Simulation summary

Stillinger-Weber (force field) predicts that ordered Cd0.5Hg0.5Te (space group P-4m2, no. 115) has an energy of mixing from CdTe and HgTe in the F-43m structure of 0.02 meV/atom.